First-principles data

With LDA, we obtain for a gallium-for-carbon substitution in B6C (space group R-3m) (12.5% Ga doping) an electronic DOS in a window of about ±0.4 eV centered on the Fermi energy of 0.077 states/eV per atom.
Calculations on Ru5V4Sc(110) (space group P4/mmm) (thickness t = 8.5 Å) with PET-OMAD-S (machine-learned potential) yield a surface energy per unit area of 2.3 J m-2.
With HSE, we obtain for AgNO3 (space group P21212) an a of 4.041 Å, a lattice parameter b of 6.716 Å, a lattice parameter c of 5.207 Å, a density ρ of 3.992 g/cm^3, a ⟨d_NN⟩ of 1.481 Å and a minimum distance between any two atoms of 1.241 Å. As measured, AgNO3 (orthorhombic, Pbca) has a density of 4.35 g/cm³.
Calculations on SnTa4C2As (space group P-6m2) with HSE yield an electronic DOS in a window of about ±0.4 eV centered on the Fermi energy of 0.329 states/eV per atom.
Calculations on Pt2Co(001) (space group I41/amd) (thickness t = 5.7 Å) with GGA-PBEsol yield a magnetic moment per atom of 1.0 μ_B/atom.
With HSE, we obtain for a hydrogen-for-oxygen substitution in pyrite IrO2 (12.5% H doping) an electronic DOS in a window of about ±0.4 eV centered on the Fermi energy of 0.374 states/eV per atom.
With HSE, we obtain for In3Ni5 (space group Cmmm) (remark: doubtful: the average over energy may be far from the value at the Fermi level itself, and can even change the other way) an electronic DOS in a window of about ±0.4 eV centered on the Fermi energy of 0.385 states/eV per atom.
Calculations on Bi2EuCa3Sb4 (space group Cm) with HSE (remark: doubtful: it includes the strain energy of another functional's geometry) yield a ΔE_mix vs. Immm Ca2BiSb2 and Immm Eu2BiSb2 of -0.719 meV/atom.
Calculations on Mg2GeSiN4 (space group I-4) with MACE-MPA-0 (machine-learned potential) yield a volume of 11 Å^3/atom.
With r²SCAN, we obtain for Co6USc3Ge2 (space group P3m1) a volume of 14 Å^3/atom.
Calculations on ordered Sn0.2Ge0.4Si0.4(001) (space group C2/m) (H-terminated 11.0 Å slab) with N12 (remark: doubtful: it includes the strain energy of another functional's geometry) yield an excess energy per unit surface area vs. the bulk and free H2 molecules of 0.548 J m-2.
Calculations on a zirconium-for-titanium substitution in AuRuTi2 (space group P4/mmm) (1 in every 16 substituted) with r2SCAN+SOC yield an electronic DOS in a window of about ±0.4 eV centered on the Fermi energy of 0.843 states/eV per atom.